First-principles data

SiO2 on 4H-SiC(1-100), added C atom (bonded to 2 O at 1.34 Å and 1 Si at 1.82 Å; 1.2 Å into the amorphous SiO2 from the interface) at interstitial C (charge -1; spin moment 1 μB; 1.2 Å into the amorphous SiO2 from the interface) in a stack by hybrid DFT (HSE06) (remark: one small model of the interface) -> IAO partial charge on C in the ground state 0.00 e